Within transition-state theory on rev-vdW-DF2//r2SCAN+rVV10 (no better than guessing on published processes), the initial uptake of pentakis(dimethylamido)tantalum after the inhibitor acetic acid (100 Pa; a layer with a one-molecule gap in each cell wherever it stays, which leaves SiOCH with none) on pristine W(110) against a methylated amorphous SiO2 model of SiOCH bearing 2.8 Si-CH3 and 1.4 OH groups per nm² (precursor partial pressure 10 Pa) (remark: this method missed its lab check on sticking probabilities; first steps on ideal surfaces, not a film's selectivity; one patch of a glass that a learned potential made; the slab may have a lower form; this approach missed its lab check on selectivity; uptake on W(110) is rough) is found to have a log10 of the uptake rate on W(110) over that on SiOCH (150 °C) of -86.8, a log10 of the uptake rate on W(110) over that on SiOCH (250 °C) of -72.2 and a log10 of the uptake rate on W(110) over that on SiOCH (350 °C) of -62.0.